Calculated properties

## LaCo2NiCu2 [Cccm]
r²SCAN results
Co–neighbour distance averaged over the 8 closest atoms: 2.509 Å